Simulation summary

Task: estimate the HSE06 result for zinc on the hafnium site near the interface of a-HfO2 on a-InGaZn4O7 (1.0 Å into the amorphous HfO2 from interface 1, at a site bonded to 5 O) (remark: one site in one model).
Answer: total spin magnetic moment (q = +2) 0.00 Bohr magnetons, nearest-neighbour distance of the Zn atom (Zn–O), q = +2 1.924 Å and Q(Zn) from IAO analysis, charge state +2 1.48 e

Task: estimate the HSE06 result for V_O defect in the interface region of a-Al2O3 on a-InGa3Zn2O8 (1.9 Å into the amorphous Al2O3 from interface 1, at a site bonded to 2 Al + 1 Ga) (remark: one site in one model).
Answer: total spin magnetic moment (q = 0) 0.00 Bohr magnetons and d_min(Al-Ga) across the vacancy, q = 0 3.17 Å

Q: What does HSE06 give for free-standing 2H-WS2 monolayer with C replacing one S atom and a neighbouring S atom missing from the same plane (remark: such sites, shapes and spins missed their lab check)?
A: The net magnetic moment from spin at q = -1 is 1 Bohr magnetons, the dNN(C–W), q = -1 is 2.02 Å, the net Bader charge of C in the -1 charge state is -1.08 e, the net magnetic moment from spin at q = -2 is 0.0 Bohr magnetons, the dNN(C–W), q = -2 is 1.96 Å and the net Bader charge of C in the -2 charge state is -1.17 e.

Q: What does HSE06 give for an O vacancy with added 2 H near the interface of orthorhombic Hf0.5Zr0.5O2(100) on amorphous SiO2 (0.7 Å into the orthorhombic Hf0.5Zr0.5O2 from interface 1) (remark: one site in one model)?
A: The total spin magnetic moment (q = +1) is 1 Bohr magnetons and the largest atomic Hirshfeld spin population, on Zr, charge state +1 is 0.62 Bohr magnetons.

Task: estimate the HSE06 result for (Sn_Ga + F) near the a-SiO2/a-InGaZnO4 interface (model 2) (2.5 Å into the amorphous InGaZnO4 from interface 1) (remark: one site in one model; its depth differs with its charge).
Answer: total spin magnetic moment (q = +2) 0.00 Bohr magnetons

Q: What does RPBE-D3(0) on r²SCAN+rVV10 geometries give for one Xe atom on unsupported pristine single-layer graphene (at the transition state for passing through) (remark: bonds of the sheet break open; the spin state depends on the k-mesh)?
A: The total spin magnetic moment is 0.00 Bohr magnetons, the size of the largest atomic moment that opposes the main one (in its PAW sphere) is 0.19 μB and the size of the largest atomic moment (in its PAW sphere) is 0.30 μB.

Q: What does HSE06 give for a vacancy of P beside a vacancy of P across the layer in free-standing monolayer phosphorene (remark: such sites, shapes and spins missed their lab check)?
A: The net magnetic moment from spin at q = 0 is 0.0 Bohr magnetons and the net magnetic moment from spin at q = -1 is 1 Bohr magnetons.

Q: What does HSE06 give for indium on the aluminum site near the interface of a-Al2O3 on a-InGaZnO4 (5.1 Å into the amorphous Al2O3 from interface 1, at a site bonded to 5 O) (remark: one site in one model)?
A: The total spin magnetic moment (q = 0) is 0.00 Bohr magnetons, the nearest-neighbour distance of the In atom (In–O), q = 0 is 2.007 Å and the Q(In) from IAO analysis, charge state 0 is 1.30 e.